{"formula": "amorphous HfO₂ surface with an OH density of 6.7 nm⁻²", "case": "reaction O-[C3H9Si]* + HfCp2Me2 → O-Hf(C5H5)2Me* + [C3H9Si]Me (HfCp2Me2 = bis(cyclopentadienyl)dimethylhafnium) at a full inhibitor layer of (dimethylamino)trimethylsilane (bound by SiMe3(NMe2) + H* → SiC3H9* + C2H7N; 2.5 per nm²), less one molecule per cell,, in-plane cell area 1.19 nm², pressure of the gas 10 Pa", "xc": "transition-state theory on optB88-vdW//r²SCAN+rVV10", "remark": "not checked against measurements; a higher saddle may lie on the way; an unconfirmed saddle; one patch of a glass that a learned potential made; with estimated vibrations", "base-10 logarithm of the per-site net rate in s⁻¹ at 150 °C, assuming no competing reactions": -29.5, "base-10 logarithm of the per-site net rate in s⁻¹ at 250 °C, assuming no competing reactions": -24.0, "base-10 logarithm of the per-site net rate in s⁻¹ at 350 °C, assuming no competing reactions": -20.6}
{"formula": "amorphous Si₃N₄, surface groups: 4.3 NH₂/nm² + 4.3 NH/nm²", "case": "reaction NH2* + HCOOH → O2CH* + NH3, in-plane cell area 1.16 nm², pressure of the gas 10 Pa", "xc": "transition-state theory on optB88-vdW//r²SCAN+rVV10", "remark": "r2SCAN+rVV10 missed its lab check on sticking probabilities; its edge-sharing tetrahedra may be unusually reactive; one patch of a glass that a learned potential made; the slab has a lower form", "base-10 logarithm of the per-site net rate in s⁻¹ at 150 °C, assuming no competing reactions": 1.1, "base-10 logarithm of the per-site net rate in s⁻¹ at 250 °C, assuming no competing reactions": 1.0, "base-10 logarithm of the per-site net rate in s⁻¹ at 350 °C, assuming no competing reactions": 0.9, "base-10 logarithm of the per-site net rate in s⁻¹ at 450 °C, assuming no competing reactions": 0.8}
{"formula": "bare Ru(0001) slab", "case": "reaction Hf(NEtMe)4 → Hf(NEtMe)3* + NEtMe* (Hf(NEtMe)4 = tetrakis(ethylmethylamido)hafnium) at a full inhibitor layer of butylphosphonic acid (bound by BuPO3H2 → PC4H10O3* + ½ H2; 5.7 per nm²), in-plane cell area 1.57 nm², pressure of the gas 10 Pa", "xc": "transition-state theory on optB88-vdW//r²SCAN+rVV10", "remark": "not checked against measurements; a surface atom is drawn up, over an unknown barrier; from a constrained structure, not a true saddle; the final products' energy is unknown; the reference layer relaxed to a lower form; the top may be a constrained point on the way into the layer; with estimated vibrations", "base-10 logarithm of the per-site net rate in s⁻¹ at 150 °C, assuming no competing reactions": -76.4, "base-10 logarithm of the per-site net rate in s⁻¹ at 250 °C, assuming no competing reactions": -63.2, "base-10 logarithm of the per-site net rate in s⁻¹ at 350 °C, assuming no competing reactions": -54.1}
{"formula": "methylated amorphous SiO2 (a model of SiOCH), with 2.8 Si-CH3 and 1.4 OH per nm²", "case": "reaction C-H* + RuO4 → C-(RuO4·H)* at a full inhibitor layer of butyltrihydroxysilane (bound by Si(nBu)(OH)3 → SiC4H11O3* + H*; 2.8 per nm²), 1.45 nm² cell, gas at 10 Pa", "xc": "transition-state theory on ωB97M-V//r²SCAN+rVV10", "remark": "not checked against measurements; an unconfirmed saddle; one patch of a glass that a learned potential made; the slab may have a lower form; with estimated vibrations", "base-10 logarithm of the per-site net rate in s⁻¹ at 150 °C, assuming no competing reactions": -11.3, "base-10 logarithm of the per-site net rate in s⁻¹ at 250 °C, assuming no competing reactions": -9.2, "base-10 logarithm of the per-site net rate in s⁻¹ at 350 °C, assuming no competing reactions": -7.7}
{"formula": "bare W(110) slab", "case": "reaction Zr(NMe2)4 → C8H23N4Zr* + H* (by C-H scission; Zr(NMe2)4 = tetrakis(dimethylamido)zirconium) at a full inhibitor layer of acetylacetone (enol) (bound by Hacac → C5H7O2* + ½ H2; 2.7 per nm²), in-plane cell area 1.48 nm², pressure of the gas 10 Pa", "xc": "transition-state theory on r²SCAN+rVV10", "remark": "not checked against measurements; a product has no bond to the surface, and might desorb; an unconfirmed saddle; assumes that the H is carried off; with estimated vibrations", "base-10 logarithm of the per-site net rate in s⁻¹ at 150 °C, assuming no competing reactions": -20.6, "base-10 logarithm of the per-site net rate in s⁻¹ at 250 °C, assuming no competing reactions": -18.0, "base-10 logarithm of the per-site net rate in s⁻¹ at 350 °C, assuming no competing reactions": -16.2}
{"formula": "amorphous Al2O3 with 7.2 OH per nm²", "case": "reaction MoCl5 → MoCl4* + Cl* at a full inhibitor layer of CF3C2H4SH (bound by CF3C2H4SH + OH* → C3H4SF3* + H2O; 2.7 per nm²), less one molecule per cell,, 1.11 nm² cell, gas at 10 Pa", "xc": "transition-state theory on rev-vdW-DF2//r²SCAN+rVV10", "remark": "not checked against measurements; a product has no bond to the surface, and might desorb; from a constrained structure, not a true saddle; one patch of a glass that a learned potential made; other bonds change too; the product can fall back, so it assumes a further step that takes 1 s; the slab has a lower form; with estimated vibrations", "base-10 logarithm of the per-site net rate in s⁻¹ at 250 °C, assuming no competing reactions": -1.0, "base-10 logarithm of the per-site net rate in s⁻¹ at 400 °C, assuming no competing reactions": -0.8, "base-10 logarithm of the per-site net rate in s⁻¹ at 550 °C, assuming no competing reactions": -2.4}